DFT results

r²SCAN run on Ga4NP2As [P3m1, #156], neutral As vacancy, supercell of 32 atoms finished: average outward displacement of the defect's nearest neighbors = -0.089 Å, largest host-atom relaxation distance = 0.340 Å
r²SCAN run on Cu4CrSe4 [I-42m, #121], neutral Cu antisite on the Cr site, supercell of 36 atoms finished: average outward displacement of the defect's nearest neighbors = 0.055 Å, largest host-atom relaxation distance = 0.089 Å
r²SCAN run on Ir3Rh [P4/mmm, #123], neutral Ir antisite on the Rh site, supercell of 32 atoms finished: average outward displacement of the defect's nearest neighbors = -0.004 Å, largest host-atom relaxation distance = 0.007 Å
r²SCAN+D3(BJ) run on Zr5S2Se8 [C2/m, #12], neutral S vacancy, supercell of 30 atoms finished: average outward displacement of the defect's nearest neighbors = 0.366 Å, largest host-atom relaxation distance = 0.389 Å